DFT results

When unstrained HfO4Si (amorphous) is measured, the band gap is 6.0 eV. Within HSE06, HfO4Si (space group Cmmm, orthorhombic) (on the lattice of TiSiO4) is found to have a calculated energy band gap of 3.35 eV.